Simulation summary

Al₂NiMo [Fm3̄m] by HSE06 hybrid DFT → E_f -0.23 eV/atom
Ga₂Al₂N₃P [Cm] by DFT (PBEsol) → E_f -0.68 eV/atom
Al₃Ru₄Ta [P4/mmm] by SCAN → E_f -0.90 eV/atom
Bi₂MgF₁₂ [P1̄] by r²SCAN+D3(BJ) → E_f -2.37 eV/atom
CsK₂SbO₄ [I4̄] by DFT-LDA → E_f -1.81 eV/atom
Cd₃MgSeTe₃ [Amm2] by r2SCAN meta-GGA → E_f -0.73 eV/atom
Al₄GaAuSc [P4/mmm] by OFR2 → E_f -0.33 eV/atom
NaCa2TaO5 [Immm] by r2SCAN meta-GGA → E_f -2.98 eV/atom
Ga₇InSe₆S₂ [P3m1] by rVV10 → E_f -0.58 eV/atom
Lu₂NS [R3m] by BEEF-vdW → E_f -1.74 eV/atom
Pb₃GeO₆ [R3̄] by DFT (PBEsol) → E_f -1.18 eV/atom
Rb₄SeTe [R3̄m] by AM05 (remark: doubtful: it includes the strain energy of another functional's geometry) → E_f -1.00 eV/atom
Ni₂Co₂RhNb [Imm2] by DFT (PBEsol) → E_f -0.20 eV/atom
Cr2CP2 [R-3m] by r²SCAN+D3(BJ) → E_f -0.03 eV/atom
Ti6SeO5 [P-62m] by MACE-MPA-0 (machine-learned potential) → E_f -2.05 eV/atom
TaVC [P2₁/m] by DFT (PBEsol) → E_f -0.54 eV/atom
Ga₂In₃Sb₅ [R3m] by DFT (PBEsol) → E_f -0.07 eV/atom
Zn₂IrSc [I4/mmm] by r²SCAN+SOC → E_f -0.59 eV/atom
AlCdSiN₃ [P2₁] by r2SCAN meta-GGA → E_f -1.03 eV/atom
InMg₄AgLa [P4/mmm] by PBEsol+D3(BJ) → E_f -0.21 eV/atom
Ir₂NbTi₃ [Cmmm] by BLYP (remark: doubtful: it includes the strain energy of another functional's geometry) → E_f -0.70 eV/atom
GaTi₆O [R3̄] by MACE-MPA-0 (machine-learned potential) → E_f -0.82 eV/atom
Al₅PtMg [P4/mmm] by MACE-MPA-0 (machine-learned potential) → E_f -0.36 eV/atom
GaAlMg₂Li₂O₆ [C2] by LAK (remark: doubtful: it includes the strain energy of another functional's geometry) → E_f -2.73 eV/atom